Computed values

| formula | space group | system | theory | remark | result |
|---|---|---|---|---|---|
| RhCl(CO)* → RhCl* + CO* step on a mixed Al/Rh-terminated RhAl(110) slab carrying 4.0 co-adsorbed Cl per nm² | - | A = 1.01 nm² | r2SCAN+rVV10//rev-vdW-DF2 | this method puts whole depositions too far uphill; the layer rearranges into a higher form than its reference, and a lower one may exist | reaction energy at infinite separation of the adsorbed species 0.61 eV |
| monoclinic HfO2 | P21/c | Nb on Hf's site next to a vacancy of O, in its lowest form at each charge | DD-r2SCAN | the supercell may bias an open shell's anisotropy; not checked against measurements | algebraically smallest eigenvalue of P_ij, the elastic dipole tensor, in the 0 charge state (positive if the crystal expands) -5.4 eV; intermediate eigenvalue of the elastic dipole tensor in charge state 0 (positive for lattice expansion) -3.1 eV; largest eigenvalue of the defect force-dipole tensor at charge 0 (positive when the defect expands the lattice) -2.0 eV |
| reaction Rh(MeCp)(chd)* → Rh(cyclo[C(CH2)CHCHCHCH])(chd)* + H* on Rh(111) precovered with 1.3 (MeCp) per nm² | - | 1.57 nm² cell, chd: 1,3-cyclohexadiene | RPBE//rev-vdW-DF2 | any barrier to entering the layer is left out | transition-state energy referenced to the vapour-phase reactant 1.49 eV |
| TiF4* + H* → TiF3* + HF* on Si-terminated C54-TiSi2(111) at a precoverage of 17.6 H/nm² | - | A = 1.36 nm² | rev-vdW-DF2 | this method missed its lab check on clean surfaces' barriers; the layer has a lower arrangement that the search missed; the barrier may be too high, as the path starts above the reactants' lowest state; the surface itself rearranges; the layer rearranges into a higher form than its reference, and a lower one may exist; the search may have missed a lower arrangement of the layer; may include a further rebuilding of the surface; a lower path, on which other bonds change too, may exist; the clean surface's value is doubtful; the barrier may be too low, as DFT didn't follow the whole path; it binds differently on the clean surface | coverage-induced shift of the transition-state energy from its clean-surface value, both relative to the gas phase 1.36 eV |
| reaction Ti(C6H6)2(g) + SiCl4(g) + 2 H2(g) → TiSi(s) + 2 C6H6(g) + 4 HCl(g) | - | - | ωB97M(2) with measured sublimation enthalpies and rev-vdW-DF2's formation energy of the solid | the same calculation in ωB97M-V missed its lab check | Δ_rH(298 K) 1.37 eV |
| the reaction Al(CH3CH(CH2)CH3)3(g) + Ru(chd)(CO)3(g) → RuAl(s) + chd(g) + 3 CH3C(CH2)CH3(g) + 3 CO(g) + 3/2 H2(g) | - | chd: 1,3-cyclohexadiene | CCSD(T) with measured sublimation enthalpies and rev-vdW-DF2's formation energy of the solid | - | Δ_rH(298 K) 2.44 eV |
| elemental ruthenium | Fm-3m | tensile loading in the [110] direction, uniaxial stress state | r2SCAN | - | strain perpendicular to both the pulling direction and [001] at 1% axial extension 0.0 %; strain perpendicular to both the pulling direction and [001] at 2.5% axial extension 0.0 % |
| h-boron nitride | P6_3/mmc | defect pair of a C atom occupying a B lattice site and a C atom occupying a N lattice site, at the measured lattice, charge +1, spin 1/2, about C2v symmetry, nucleus: N with 1 C at 1.36 Å and 2 B at 1.48 to 1.51 Å, 2.41 Å from the atom with the most spin, mean of 2 alike | DD-PBE0 on HSE06 geometries | - | isotropic hyperfine parameter A_iso of ¹⁴N 2.96 MHz; nitrogen-14 anisotropic hyperfine parameter (A∥ − a)/2 3.96 MHz; e²Qq/h (¹⁴N) 1.78 MHz; atomic spin population (Voronoi partitioning) 0.072 electrons |
| bare (111)-oriented Ir | - | band of the bend of CH bonded to two C and Co (the 2nd highest in wavenumber of 6 such; one mode per cell) at the reacting site after the step CoCp(CO)2 → Co(C5H5)(CO)* + CO*, simulation cell of 1.0 nm² | r2SCAN+rVV10 | such values missed their lab check in r2SCAN+rVV10; the product may have lower forms | harm. freq. 1273 cm^-1; harmonic wavenumber with deuterium substituted for hydrogen 999 cm^-1 |
| silicon vacancy (V_Si) near the interface of SiO2 with (001)-oriented Si0.5Ge0.5 coherently strained to silicon | - | 7.9 Å into Si0.5Ge0.5 from interface no. 1, site having 2 Ge and 2 Si atoms as bonding partners | r2SCAN | one site in one model; the defect moves or rebonds away from this site; the same calculation in HSE06 missed its lab check | effective electron correlation energy, U_eff, of the defect in charge state -2 0.48 eV; effective electron correlation energy, U_eff, of the defect in charge state -3 0.17 eV |
| polar orthorhombic (Pca21) HfO2 with N on 3.12% of the anion sites and F on 3.12% of the anion sites | - | stress-free, Hf32O60N2F2 cell, uniform polarization reversal with the polar and spacer layers swapping roles | r2SCAN+rVV10 | not checked against measurements; another path to the same state is lower | switching barrier E_b 109.1 meV per formula unit |
| the aqueous cleavage of the B-N bond of B(NH2)2-NHB(NH2)2 (a cluster model of boron nitride) by OH⁻ | - | 3 further explicit waters, etchant at 1 mol/L, associative path | PBE0-D3(BJ)/SMD//B3LYP-D4 | this method missed its lab check; the change with temperature is unreliable | common logarithm of the transition-state theory (TST) rate per bond per second in 1 molar etchant at 80 °C -3.5 |